| formula | system | functional | remark | result |
|---|---|---|---|---|
| pristine (100) surface of TiN | MoCl5 adsorbed on a full inhibitor layer of 1,3-diisopropylimidazol-2-ylidene (bound by IiPr → C9H15N2* + ½ H2; 1.7 per nm²), less one molecule per cell,, 1.78 nm² of surface per supercell | r2SCAN+rVV10 | its electronic state is in doubt | shortest distance from the molecule's Cl to the surface's Ti 2.43 Å; height of the precursor's Mo above the undisturbed layer's top heavy atom -2.2 Å; net Bader charge of the adsorbed molecule -1.63 e |
| clean (001) surface of C54-type TiSi2 | MoCl5 adsorbed on a full inhibitor layer of bis(dimethylamino)dimethylsilane (bound by SiMe2(NMe2)2 → SiC4H12N* + C2H6N*; 1.3 per nm²), 1.57 nm² of surface per supercell | r2SCAN+rVV10 | the inhibitors move aside, over an unknown barrier; the slab has a lower form | shortest distance from the molecule's Cl to the surface's Ti 2.35 Å; shortest distance from the molecule's Mo to the surface's Si 2.51 Å; height of the precursor's Mo above the undisturbed layer's top heavy atom -1.5 Å |
| amorphous TiO2 with 4.1 OH per nm² | TiCl4 adsorbed on a full inhibitor layer of (dimethylamino)trimethylsilane (bound by SiMe3(NMe2) + H* → SiC3H9* + C2H7N; 3.4 per nm²), less one molecule per cell,, 1.46 nm² cell | r2SCAN+rVV10 | it binds more strongly between the inhibitors; one patch of a glass that a learned potential made | shortest distance from the molecule's Cl to the surface's Ti 2.58 Å; shortest distance from the molecule's Ti to the surface's O 2.00 Å; height of the precursor's Ti above the undisturbed layer's top heavy atom -2.7 Å; net Bader charge of the adsorbed molecule -0.16 e |